Computed values

## the gas-phase dissociative electron attachment e⁻ + PH(NEtMe)2 → PH(NEtMe)⁻ + NEtMe
ωB97M-V//ωB97X-D3(BJ) results
remark: not checked against measurements
0 K thermochemical threshold energy: 2.11 eV